Task: estimate the r²SCAN-D4//rev-vdW-DF2 result for solid In(dmap)2(Me) (molecular crystal, space group P-1, 2 formula units per primitive cell, hypothetical packing copied from the Ga analogue) (remark: the same calculation in rev-vdW-DF2 missed its lab check on differences between like compounds).
Answer: static sublimation energy without vibrational contributions 99.0 kJ/mol, enthalpy of sublimation at 298 K, estimated as the static sublimation energy minus 2RT 94.0 kJ/mol and dispersion component (D4) of the static energy of sublimation 60.9 kJ/mol